DFT results

HSE06 run on Fe2InIrO6 (space group P-3m1) finished: theoretical direct gap Eg^dir = 1.28 eV
HSE06 run on BaSm2MnHPO2F2 (space group R3m) (remark: 4f levels left out) finished: theoretical direct gap Eg^dir = 2.65 eV
r2SCAN+rVV10 run on monoclinic ZrN2O5 (space group P2) finished: theoretical direct gap Eg^dir = 3.22 eV
r2SCAN+U run on FeMoF6 (space group P4122) finished: theoretical direct gap Eg^dir = 1.39 eV
r2SCAN run on orthorhombic YHf3N5 (space group Cmcm) finished: theoretical direct gap Eg^dir = 0.50 eV
r2SCAN+rVV10 run on hexagonal Mg3BiAs2P (space group P63mc) finished: theoretical direct gap Eg^dir = 0.87 eV
r2SCAN run on tetragonal Ba3Zn2Sc2As2O5 (space group I4/mmm) finished: theoretical direct gap Eg^dir = 0.70 eV
HSE06 run on tetragonal MgHgTe2 (space group I-42d) finished: theoretical direct gap Eg^dir = 1.63 eV, theoretical band gap in the presence of spin-orbit coupling = 1.35 eV
r2SCAN run on CaMnTiN3 (space group Pmmn) finished: theoretical direct gap Eg^dir = 0.46 eV
HSE06 run on β-KSiH3 finished: theoretical direct gap Eg^dir = 2.84 eV
r2SCAN run on monoclinic AlRhZrO5 (space group Pc) finished: theoretical direct gap Eg^dir = 1.73 eV
HSE06 run on tetragonal AgCd2(PO4)2 (space group I4cm) finished: theoretical direct gap Eg^dir = 2.10 eV